DFT results

| Crystal | Symmetry | System | Theory | Result |
|---|---|---|---|---|
| ScSbTe | P4/nmm | - | PBEsol, at 300 K with vibrations | volume at 300 K with vibrations by PBEsol 24.83 Å³ per atom |
| Al₆Pt₅Y₃ | #71 | compare: elements | BEEF-vdW | formation energy in BEEF-vdW -1.083 eV per atom; spread of the formation energy over BEEF-vdW's ensemble 0.144 eV per atom |
| CdNaP | #194 | - | DFT-HSE06 | volume 22.9 Å³ per atom |
| NbNi6Al | P4/mmm | - | DFT-r2SCAN | energy of formation -0.37 eV per atom |
| MgTlPS₄ | #82 | - | r2SCAN+rVV10 | calculated band gap 2.33 eV |
| PbMgTe₂O₆ | #164 | - | DFT-r2SCAN | energy of formation -1.47 eV per atom |
| TaRb₃Se₄ | #217 | - | DFT-PBE | volume 37.8 Å³ per atom |
| ZnAl2SiP4 | Pc | - | DFT-r2SCAN | volume 19.7 Å³ per atom |